DFT results

scalar-relativistic r2SCAN predicts that the Cr–Hf pair (neutral atoms, isolated) (state: lowest found, ratio: interaction energy / unscreened nuclear repulsion energy) (remark: not checked against measurements) has a screening function (0.3 Å apart) of 0.115, a screening function (0.35 Å apart) of 0.0895, a screening function (0.4 Å apart) of 0.0694, a screening function (0.45 Å apart) of 0.0541, a screening function (0.5 Å apart) of 0.0428 and a screening function (0.6 Å apart) of 0.0277.